formula & symmetry & case & functional & result & expt. \\
\hline
HoTlSe2 & R-3m & - & GGA-PBEsol & unit cell dimension a 4.120 Å; c 22.45 Å; mass per unit volume 7.956 g/cm³; average nearest-neighbor distance 2.940 Å; shortest interatomic contact 2.844 Å & a = 4.17, c = 23.16 Å (α-NaFeO2 type); HoTlSe2 (monoclinic): density = 7.4 g/cm³ (X-ray) \\
Ge$_5$Si & P2/m, No. 10 & - & r²SCAN & unit cell dimension a 6.889 Å; b-axis length 3.979 Å; c 9.754 Å & - \\
IrNb & - & slab model of the (101) surface, approximately 9 Å thick & GGA-PBEsol & unit cell dimension a 2.841 Å; b-axis length 4.786 Å; average nearest-neighbor distance 2.687 Å; geometric thickness (center to center of the outermost atoms) 6.783 Å & - \\
Sn$_3$Ge$_3$Se$_5$Te & P1, No. 1 & - & r²SCAN & unit cell dimension a 4.114 Å; b-axis length 8.717 Å; c 9.676 Å & - \\
AlInP$_2$ & Pm, No. 6 & phosphorus-site selenium (site 1 of 6), site fraction 1/12 & r²SCAN & unit cell dimension a 7.077 Å; b-axis length 4.021 Å; c 9.809 Å; average distance from the dopant site to its 4 nearest neighbors 2.660 Å; per-atom volume change ΔV/V$_0$ 1.337 % & - \\
Ti$_2$CSi MAX phase & - & silicon-site gallium, 5.56% Ga doping & r²SCAN & unit cell dimension a 3.050 Å; c 12.81 Å; average distance from the dopant site to its 6 nearest neighbors 2.722 Å; per-atom volume change ΔV/V$_0$ 0.352 % & - \\
gamma-TiAl & P4/mmm & Hg substituting for Al, 1 in 16 & r²SCAN & unit cell dimension a 2.813 Å; c 4.087 Å; average distance from the dopant site to its 12 nearest neighbors 2.885 Å; per-atom volume change ΔV/V$_0$ 0.677 % & - \\
TaMo$_2$TiS$_8$ & P$\bar{6}$m2, No. 187 & molybdenum-site antimony, site fraction 1/6 & rVV10 & unit cell dimension a 3.346 Å; c 24.48 Å; average distance from the dopant site to its 6 nearest neighbors 2.672 Å; per-atom volume change ΔV/V$_0$ 3.094 % & - \\